| Compound | Symmetry | Theory | Average nearest-neighbor distance at the 5-coordinate In site [Å] |
|---|---|---|---|
| In₂O₃ | C2/c | DFT-PBEsol | 2.141 |
| Sc₂MgCdIn₂O₈ | Pm | DFT-PBEsol | 2.081 |
| InSb₃SeTe₅ | Cm | PBE+D3(BJ) | 3.151 |